First-principles data

1. Rb2SeCl4IBr (space group #107): LDA (remark: doubtful: it includes the strain energy of another functional's geometry) energy of mixing from Rb2SeCl4Br2 and Rb2SeCl4I2 in the I4/mmm structure 5.457 meV/atom